First-principles data

Formula & Symmetry & System & Method & Result \\
\hline
Ca3IrO6 & P2_1/c & 193Ir Mössbauer parameters & r2SCAN & Ir-site field-gradient asymmetry parameter 0.66 \\
CoPtZn2 & P4/mmm & - & r2SCAN & Co-site field-gradient asymmetry parameter 0.12; EFG V_zz (Pt) 15.8 ×10²¹ V/m²; Pt-site field-gradient asymmetry parameter 0.06 \\
TaIr2Zn & Pmmm & - & r2SCAN & Ta-site field-gradient asymmetry parameter 0.04; EFG V_zz (Ir) 17.7 ×10²¹ V/m²; Ir-site field-gradient asymmetry parameter 0.01 \\
TlAuBr2Cl2 & C2/c & - & r2SCAN+rVV10 & Tl-site field-gradient asymmetry parameter 0.24; EFG V_zz (Au) -5.60 ×10²¹ V/m²; Au-site field-gradient asymmetry parameter 0.50; absolute value of the nuclear quadrupole coupling constant of gold 74.1 MHz; maximum gold nuclear quadrupole resonance (NQR) frequency 38.6 MHz \\
Ca12P6N & R-3 & - & r2SCAN+rVV10 & P-site field-gradient asymmetry parameter 0.35 \\
PuIr3B2 & P6/mmm & 193Ir Mössbauer parameters & r2SCAN & Ir-site field-gradient asymmetry parameter 0.69 \\
WPt6Cu5 & Cmmm & - & r2SCAN & W-site field-gradient asymmetry parameter 0.24 \\
Co2Ni2Pt3 & C2/m & - & r2SCAN & Co-site field-gradient asymmetry parameter 0.81 \\